Computed values

We ran DFT (r2SCAN) on a pair made of a substitutional sodium impurity at the zinc site and a vacant oxygen site in ZnO (in the q = -1 charge state) (remark: the vacancy's electrons may be shared out unevenly) and found that its average partial charge from Bader analysis of 2 zinc atoms 4.1 Å away from the defect center is 1.27 e.

When a surface Zn atom (bonded to 3 O, and to Cl of the adsorbate; 1.8 Å below the adsorbate-free surface's top heavy atom) beside intact adsorbed SiH2Cl2 on clean surface of InGaZnO4 in the amorphous phase (adsorbed at a surface density of 0.86 × 10¹⁴ per cm²) is calculated with r2SCAN on r2SCAN+rVV10 geometries (remark: one small patch, and a learned potential made the glass; at best metastable, as a reacted form is lower), the Bader effective charge of zinc in the ground state is 1.26 e and the net Bader charge of the core-ionized zinc atom, core-hole charge included is 1.85 e.